DFT results

DFT-PBEsol gives a (110) slab of CsCl-type GdCu (t$_{film}$ = 14.6 Å) a work function of 3.1 eV.
r2SCAN+SOC gives a (100) slab of YPt$_{3}$As in I4mm (t$_{film}$ = 10.0 Å) a work function of 4.0 eV.
DFT-HSE06 predicts that a (100) slab of Ag$_{4}$Al$_{7}$ in C2/m (t$_{film}$ = 9.1 Å) has a work function of 3.8 eV.
rev-vdW-DF2 predicts that a sheet of ordered HfS$_{1.25}$Se$_{0.25}$Te$_{0.5}$ in Pm (2L) (remark: doubtful) has a work function of 5.1 eV.
r2SCAN+SOC predicts that a (10$\bar{1}$0) slab of VMoSi in P$\bar{6}$2m (t$_{film}$ = 17.2 Å) has a work function of 4.6 eV.
DFT-r2SCAN gives a (100) slab of Sc$_{2}$HfGe$_{2}$ in P4/mbm (t$_{film}$ = 3.6 Å) a work function of 3.5 eV.
DFT-PBEsol predicts that a (11$\bar{2}$0) slab of PdAu$_{3}$In$_{3}$Sn$_{3}$ in P3m1 (t$_{film}$ = 4.4 Å) has a work function of 4.3 eV.
r2SCAN+rVV10 gives a (110) slab of MoMnAs in F$\bar{4}$3m (t$_{film}$ = 9.9 Å) (remark: doubtful) a work function of 4.4 eV.
r2SCAN+D3(BJ)-ATM gives a (100) slab of Pd$_{2}$CuAl in I4/mmm (t$_{film}$ = 12.0 Å) a work function of 4.6 eV.
DFT-PBEsol gives a (101) slab of Mn$_{2}$FeAl$_{3}$ in P4/mmm (t$_{film}$ = 10.8 Å) a work function of 4.2 eV.
r2SCAN+SOC gives a sheet of MoVS4 a work function of 6.1 eV.
DFT-PBEsol predicts that Zr substituting for Bi in a sheet of Bi2Sb2S3Te3 (1 in 4) (remark: doubtful) has a work function of 4.2 eV.